The yttrium-yttrium pair (YAl–YAl) in α-Al₂O₃ (charge +2, spin 1, about C1 symmetry, nucleus: Y with 9 O at 2.04 to 2.91 Å, part of the defect, 6.14 Å from the atom with the most spin) was studied in HSE06, where its ∫(ρ↑ − ρ↓) dV over the atom's Voronoi cell equals -0.005 electrons, its net s-electron spin within the atom's projector augmented-wave sphere equals -0.002 electrons, its integrated d spin density inside the atomic PAW sphere equals -0.008 electrons and its Nf↑ − Nf↓ in the atom's PAW sphere equals 0.001 electrons.
N₂H₄ on Rh(111) with 1.9 preadsorbed MeCp ligands per nm² (slab cell with a surface area of 1.57 nm²) was studied in r2SCAN+rVV10//rev-vdW-DF2 (remark: the same calculation in rev-vdW-DF2 missed its lab check on clean surfaces; the slab's lower magnetic state isn't used; the clean surface's cell may differ in width), where its adsorption energy difference from the bare surface (positive if weaker) equals 0.46 eV.
Within LAK on r2SCAN geometries, a Zn atom (bonded to 4 O; 3.07 Å from the defect) at interstitial H (charge +1; as a hydroxyl; nearest metals Zn at 2.4 Å, Zn at 2.6 Å, Zn at 2.8 Å, Ga at 2.9 Å and In at 3.0 Å) in amorphous indium gallium zinc oxide with an atomic ratio of In:Ga:Zn = 1:1:2 (remark: such values missed their lab check; a learned potential made the glass; includes a lasting rearrangement of the glass) is found to have a ⁶⁷Zn C_Q of 20.2 MHz.
A Si atom (bonded to 4 H, and to 3 Ru of the surface) of intact adsorbed SiH3 on H_fcc/Ru(0001) at θ_H = 1 (adsorbate coverage of 0.99 per nm²) was studied in PBEsol ΔSCF on r2SCAN+rVV10 geometries (remark: its lab check passed, but had no case like this; a bond of the surface opens), where its Si 2p3/2 core-level binding energy (CLBE, Fermi-level reference, aligned to one measured peak) equals 99.99 eV.
The carbon-carbon pair (CN–CN) in w-AlN (minimum-energy configuration at every charge state) was studied in HSE06 (remark: not checked against measurements), where its (0/-1) charge transition level above the VBM at -1.5% hydrostatic volume change equals 1.864 eV, its (0/-1) charge transition level above the VBM at +1.5% hydrostatic volume change equals 1.771 eV, its defect level E(0/-1) − Ev, (001) biaxial strain of -2% equals 1.932 eV, its defect level E(0/-1) − Ev, (001) biaxial strain of +2% equals 1.673 eV, its CTL (0/-1) from the valence band edge at -1% strain, [100] uniaxial loading, most favourable orientation equals 1.846 eV and its CTL (0/-1) from the valence band edge at +1% strain, [100] uniaxial loading, most favourable orientation equals 1.797 eV.
The etch step (*NH)(*O)2SiF + HCl(g) → (*NH)(*O)SiClF + *OH (HCl breaking the Si-O back bond; NH in place of one of the site's O neighbours) on SiO₂(101) surface in the α-cristobalite phase with a silanol number of 4.9 OH/nm² (single silanols) (A_cell = 1.63 nm²) was studied in RPBE//r2SCAN+rVV10 (remark: r2SCAN+rVV10 missed its lab check on barriers), where its reaction barrier measured from the adsorbed initial state equals 1.59 eV, its ΔE‡ measured from the separated reactants equals 1.53 eV and its reverse barrier equals 0.30 eV.
Within rev-vdW-DF2, the band of the antisymmetric Hf-O stretch of O bonded to three Hf (mixed with the bend of OH bonded to three Hf; antisymmetric Hf-O stretch of OH bonded to two Hf; the 2nd highest in wavenumber of 3 such; one mode per cell) at the reacting site after the step O-H* + HfCl4 → O-HfCl3* + HCl on OH-terminated monoclinic HfO₂(001) (7.6 bridging OH nm⁻²) (1.1 nm² per periodic cell) (remark: not checked against measurements; the product may have lower forms; less sure, as it couples to atoms that were held) is found to have an infrared intensity per cell for polarization perpendicular to the surface of 2.4 km/mol.
Within PBEsol, the oxygen-aluminum pair (Oᵢ–Al_Ge) in Ge-I (expt. lattice, q = -1, sym. Cs) is found to have a d(Al–O) at the defect (64-atom host supercell, 1 k-point) of 1.713 Å.
Within HSE06, a Ga vacancy near the HfO₂/GaN(0001) interface (3.5 Å deep into the GaN at interface 1 (Ga-face (0001) GaN vs HfO₂), site with 4 N neighbours, Fermi energy at the GaN VBM, α-Ga as the Ga reservoir) (remark: one site in one model; the defect moves or rebonds away from this site; includes a wider rearrangement of the stack; a hybrid's energy for a metal is a doubtful reference; not checked against measurements) is found to have an E_f (q = +3) of 1.96 eV and an E_f (q = +2) of 3.28 eV.
Within harmonic transition-state theory on RPBE//rev-vdW-DF2, the reaction Co(iPr-amd)2* → Co(CH3CH(CH2)NC(CH3)NCH(CH3)CH3)(iPr-amd)* + H* on Co/Si-terminated CoSi(100) precovered with 0.6 iPr-amd per nm² (1.56 nm² cell, iPr-amd: N,N'-diisopropylacetamidinate) (remark: the barrier may be far too high, as the path may not begin at the reactant's lowest pose; may be too fast, as any rise to the separated fragments isn't counted; may be bound too weakly, as this method favours another spin) is found to have a log10 of the reactive sticking coefficient at 300 °C, neglecting site blocking by the layer of -45.4.
Within HSE06 on r2SCAN+rVV10 geometries, a 6-layer stack of WS2 in AbA CaC BcB CaC AbA BcB stacking (sites lettered from the bottom, anions in capitals) (remark: not checked against measurements) is found to have a theoretical bandgap of 1.65 eV.
cerium-doped ZrO₂ in the polar Pca2_1 phase, Ce on 6.25% of cation sites ((001) film, +3% biaxial strain, Zr₃₀Ce₂O₆₄ SQS cell, homogeneous polarization switching via Pbcm with O crossing the cation planes) was studied in r2SCAN+rVV10 (remark: not checked against measurements), where its polarisation switching barrier equals 144.2 meV per formula unit, its energy offset of the reversed-polarization state from the starting state, without dopant migration equals -0.1 meV per formula unit and its switched charge density along c divided by two (Ps) equals 74.5 μC/cm2.